Computed values

| Formula | System | Method | Remark | Result |
|---|---|---|---|---|
| Mo–N hydrolysis step in wet etching of surface-oxidized molybdenum nitride by aqueous acid (H3O⁺ on the MoO2(OH)-NHMoO2OH cluster) | hydrolysis in 1 M etchant with 3 extra explicit solvent waters | ωB97M-V/SMD//B3LYP-D4 | this method missed its lab check; includes the metal's uptake of water; the metal may hold too few waters; forms with a further bridge, which can be much lower, were left out | ΔG of the reactant complex vs. separated reactants (25 °C) -17.2 kJ/mol; Gibbs energy of the activated complex for molybdenum–nitrogen bond rupture minus that of the isolated reactants at 25 °C 17.4 kJ/mol; G(product complex) − G(separated reactants) at 25 °C -59.8 kJ/mol |
| aqueous hydrolysis of the Si-O bond of the silicon cluster model SiH2(SiH3)-OH | 3 additional explicit water molecules, pure water, associative mechanism | r²SCAN-D4/SMD//B3LYP-D4 | this method missed its lab check | ΔG of the reactant complex vs. separated reactants (25 °C) 11.5 kJ/mol; Gibbs free energy change for forming the intermediate adduct from the separated reactants at 25 °C 81.9 kJ/mol; G(product complex) − G(separated reactants) at 25 °C 10.0 kJ/mol |
| aqueous cleavage of the Si-As bond of SiH2(OH)-AsH2 (a cluster model of arsenic-doped silicon) by HF2⁻ with NH4⁺ | associative mechanism, 3 additional explicit waters, preformed etchant complex at 1 mol/L | ωB97M-V/C-PCM//B3LYP-D4 | this method missed its lab check | ΔG of the reactant complex vs. separated reactants (25 °C) 29.3 kJ/mol; Gibbs free energy of the first transition state (Si-F bond formation and H transfer) relative to the separated reactants at 25 °C 49.1 kJ/mol; Gibbs free energy change for forming the intermediate adduct from the separated reactants at 25 °C 36.5 kJ/mol; G(product complex) − G(separated reactants) at 25 °C -70.6 kJ/mol |
| reaction of NH2O⁻ with GeH2(GeH3)-H (a germanium cluster model) in water that breaks the Ge–H bond | associative pathway, 3 additional explicit waters, etchant concentration 1 mol/L | ωB97M-V/SMD//B3LYP-D4 | this method missed its lab check | ΔG of the reactant complex vs. separated reactants (25 °C) 25.9 kJ/mol; Gibbs free energy of the first transition state (Ge-O bond formation and H transfer) relative to the separated reactants at 25 °C 81.3 kJ/mol; Gibbs free energy of the first intermediate (adduct) relative to the separated reactants at 25 °C 78.8 kJ/mol; Gibbs free energy change at 25 °C from the separated reactants to the second intermediate, with the bond broken and a new group bonded to the central atom 108.8 kJ/mol; ΔG‡ for H transfer via TS3 measured from the separated reactants at 25 °C 119.9 kJ/mol; G(product complex) − G(separated reactants) at 25 °C 21.6 kJ/mol |
| oxidation of the Si-Si bond in the silicon cluster model SiH(SiH3)F-SiH3 by aqueous H2O2/HCl | 3 additional explicit water molecules, 1 M preassociated etchant, stepwise oxidation | DLPNO-CCSD(T)/CBS//B3LYP-D4 plus ωB97M-V/SMD solvation | this method missed its lab check | ΔG of the reactant complex vs. separated reactants (25 °C) 14.0 kJ/mol; Gibbs free energy change for forming the intermediate adduct from the separated reactants at 25 °C 74.6 kJ/mol; Gibbs energy of the second transition state relative to the separated reactants (2 Si-O bonds form, Si-Si breaks, O-O breaks and H transfer, 25 °C) 99.6 kJ/mol; G(product complex) − G(separated reactants) at 25 °C -518.7 kJ/mol |
| Ge–Si bond oxidation in Ge(SiH3)2(OH)-SiH3 (SiGe model cluster) by aqueous ClO⁻ | stepwise oxidative pathway, 1 M etchant, 3 added explicit waters | LC-ωPBE-D3(BJ)/SMD//B3LYP-D4 | this method missed its lab check | ΔG of the reactant complex vs. separated reactants (25 °C) 22.2 kJ/mol; G(TS1) − G(separated reactants) for Si–O formation at 25 °C 44.1 kJ/mol; intermediate Gibbs free energy w.r.t. reactants at infinite separation (unbroken bond, 25 °C) 41.7 kJ/mol; Gibbs energy of the second transition state relative to the separated reactants (Ge-O forms, Ge-Si breaks and O-Cl breaks, 25 °C) 58.2 kJ/mol; G(product complex) − G(separated reactants) at 25 °C -394.7 kJ/mol |
| wet-etch reaction in which aqueous HF2⁻ breaks the Si-Si bond of silicon modeled as a SiH(SiH3)2-SiH3 cluster | no further explicit waters, etchant at 1 mol/L, direct path with no adduct | r²SCAN-D4/SMD//B3LYP-D4 | this method missed its lab check; with so few waters the separated reactants lie too high, so the etchant seems too reactive | ΔG of the reactant complex vs. separated reactants (25 °C) 24.3 kJ/mol; free energy of TS1 (forming Si-F, breaking Si-Si) relative to isolated reactants at 25 °C 87.1 kJ/mol; relative Gibbs energy ΔG of the intermediate (bond cleaved, incoming group bound to the central atom, 25 °C, separated reactants as zero) 81.3 kJ/mol; relative Gibbs energy of TS2 (hydrogen transfer, 25 °C, separated reactants as zero) 80.3 kJ/mol; G(product complex) − G(separated reactants) at 25 °C -49.8 kJ/mol |
| aqueous oxidation of the Si-H bond of Si-H at a corner of a ten-atom cage cut from silicon and capped with H, as on a (111) face (a cluster model of silicon) by H2O2 with NH3 | 3 additional explicit water molecules, 1 M preassociated etchant, stepwise oxidation | PBE0-D3(BJ)/SMD//B3LYP-D4 | this method missed its lab check | ΔG of the reactant complex vs. separated reactants (25 °C) 22.7 kJ/mol; G(TS1) − G(separated reactants) for Si–O formation at 25 °C 64.1 kJ/mol; Gibbs free energy change for forming the intermediate adduct from the separated reactants at 25 °C 58.5 kJ/mol; free energy of the second transition state (H–O bond forming, Si–H and O–O bonds breaking, hydrogen transfer) with respect to the isolated reactants at 25 °C 100.1 kJ/mol; G(product complex) − G(separated reactants) at 25 °C -379.8 kJ/mol |
| aqueous reaction SiF3-N(SiH3)2 + OH⁻ (Si–N scission, SiN_x cluster model) | associative pathway, 2 additional explicit waters, etchant concentration 1 mol/L | DLPNO-CCSD(T)/CBS//B3LYP-D4 plus ωB97M-V/SMD solvation | this method missed its lab check | ΔG of the reactant complex vs. separated reactants (25 °C) 37.5 kJ/mol; Gibbs free energy change for forming the intermediate adduct from the separated reactants at 25 °C -85.2 kJ/mol; free energy of the second transition state (Si–N bond breaking and 2 hydrogen transfers) with respect to the isolated reactants at 25 °C -2.0 kJ/mol; G(product complex) − G(separated reactants) at 25 °C -104.3 kJ/mol |
| aqueous-phase H2F3⁻ attack cleaving the B–O linkage of a B(OH)F-OSi(OH)3 cluster representing borosilicate glass | associative pathway, 3 additional explicit waters, etchant concentration 1 mol/L | ωB97M-V/C-PCM//B3LYP-D4 | this method missed its lab check | ΔG of the reactant complex vs. separated reactants (25 °C) 21.4 kJ/mol; ΔG(separated reactants → TS1) for B-F formation with 2 H transfers at 25 °C 34.4 kJ/mol; Gibbs free energy change for forming the intermediate adduct from the separated reactants at 25 °C -12.7 kJ/mol; G(product complex) − G(separated reactants) at 25 °C -10.7 kJ/mol |
| oxidation of the Si-Si bond of SiF-Si by H2O2 with HCl in water, at a corner of a ten-atom silicon cage capped with H as on a (111) face (cluster model) | 3 additional explicit water molecules, 1 M preassociated etchant, stepwise oxidation | ωB97M-V/C-PCM//B3LYP-D4 | this method missed its lab check | ΔG of the reactant complex vs. separated reactants (25 °C) 28.3 kJ/mol; Gibbs free energy change for forming the intermediate adduct from the separated reactants at 25 °C 108.8 kJ/mol; TS2 free energy relative to the sum of the isolated reactants (Si-O forms as Si-Si and O-O break with H transfer, T = 25 °C) 112.0 kJ/mol; G(product complex) − G(separated reactants) at 25 °C -480.8 kJ/mol |
| the aqueous cleavage of the Ge-O bond of Ge(OH)3-OGe(OH)3 (a cluster model of GeO2) by H3PO4 | 4 further explicit waters, etchant at 1 mol/L, associative path | r²SCAN-D4/SMD//B3LYP-D4 | this method missed its lab check | ΔG of the reactant complex vs. separated reactants (25 °C) -4.7 kJ/mol; G(TS1) − G(separated reactants) for Ge–O formation at 25 °C 20.3 kJ/mol; Gibbs free energy of the first intermediate (adduct) relative to the separated reactants at 25 °C 7.3 kJ/mol; relative Gibbs energy of TS2 (hydrogen transfer, 25 °C, separated reactants as zero) 12.5 kJ/mol; G_rel of intermediate 2 (adduct, 25 °C, reference: reactants at infinite separation) 13.9 kJ/mol; TS3 free energy vs. free reactants (Ge-O bond rupture, 25 °C) 21.1 kJ/mol |